First-principles data

Ca5Rh2 (110) (C2/c), Ca-terminated, with Rh beneath | r2SCAN | work function: 2.74 eV